| Formula | Case | Method | Remark | ε∞,⊥ | ε∞ parallel to c |
|---|---|---|---|---|---|
| wurtzite Zn0.67Mg0.33O with Si on 2.08% of the cation sites and compensating vacancies on 2.08% of the cation sites | stress-free, one quasi-random Zn30Mg16SiO48 cell | DFT (LDA) | the same calculation in r2SCAN+rVV10 missed its lab check | 3.96 | 4.04 |